- InP (F-43m), Be on In's site at the P core of the 30° Shockley partial, Burgers vector 1/6⟨112⟩, line along ⟨110⟩, glide plane (111), core structure: glide set, with its core atoms paired along the line, one defect per 16.7 Å of line: DFT-r2SCAN distance between beryllium and its closest atom in the bulk, charge -1 2.26 Å, Löwdin charge of Be in the bulk, charge state -1 1.37 e